First-principles data

Ge (germanium) [Fd$\bar{3}$m], uniaxial tension along [100] superimposed on a constant hydrostatic pressure of 8 GPa, other stress components relaxed, stress and strain relative to the hydrostatic state / r2SCAN meta-GGA (remark: not checked against measurements; in r2SCAN an instability sets in before the peak) / ideal tensile strength (first maximum of the true stress) 22.5 GPa / nominal tensile strain at the stress maximum 23.5 %
Mo [Im-3m], under a constant hydrostatic tension of 2 GPa, in tension along [111], other stresses relaxed, stress and strain counted from the hydrostatic state / r2SCAN meta-GGA (remark: not checked against measurements; in r2SCAN an instability sets in before the peak) / ideal tensile strength (first maximum of the true stress) 31.3 GPa / nominal tensile strain at the stress maximum 25 %
GaAs (gallium(III) arsenide) [F$\bar{4}$3m], [111] tensile deformation with full transverse and shear relaxation / r2SCAN meta-GGA (remark: this method missed its lab check) / ideal tensile strength (first maximum of the true stress) 13.1 GPa / ideal strength to Young's modulus ratio 0.094
SiC (carborundum) [P6$_3$mc], 4H polytype, [0001] uniaxial tension, all other stress components zero / DFT (PBEsol) (remark: the same calculation in r2SCAN missed its lab check) / ideal tensile strength (first maximum of the true stress) 48.2 GPa
AlN (aluminium nitride) [P6$_3$mc], ordered alloy with Y substituting for 1 of 8 Al atoms, hexagonal wurtzite, P3m1-symmetric Al$_7$YN$_8$ cell with no net charge, stretched along [0001], free of lateral and shear stress / RPBE (remark: not checked against measurements; earlier instabilities weren't tested) / ideal tensile strength (first maximum of the true stress) 25.0 GPa / nominal tensile strain at the stress maximum 12.5 % / relative change in ideal tensile strength (ITS) compared with the undoped material -29.5 %
Si (elemental silicon) [Fd$\bar{3}$m], ordered alloy with B substituting for 1 of 16 Si atoms, F$\bar{4}$3m Si$_{15}$B cell, zero net charge, [111] tensile loading, transverse and shear stresses relaxed / r2SCAN meta-GGA (remark: not checked against measurements; earlier instabilities weren't tested) / ideal tensile strength (first maximum of the true stress) 21.0 GPa / nominal tensile strain at the stress maximum 17.5 % / relative change in ideal tensile strength (ITS) compared with the undoped material -1.8 %
InP (indium(III) phosphide) [F$\bar{4}$3m], tensile axis [100], superimposed isotropic tension held at 2 GPa, remaining stresses relaxed, with the hydrostatically expanded crystal as the stress and strain reference / r2SCAN meta-GGA (remark: not checked against measurements) / ideal tensile strength (first maximum of the true stress) 18.7 GPa / nominal tensile strain at the stress maximum 35 %
Hg substituting for Al at the Σ7 (321)[-111] symmetric tilt grain boundary in fcc Al, coverage of 1 Hg per 0.30 nm² of grain boundary, strained in tension perpendicular to the boundary at 0 K without Poisson contraction, 52-site bicrystal supercell with a smallest lateral dimension of 4.9 Å and boundaries separated by 14 Å / r2SCAN meta-GGA (remark: not checked against measurements; a rearranged structure's, as its atoms slid first; usually a few % past an instability) / ideal tensile strength σ$_{max}$ (peak normal stress) 7.3 GPa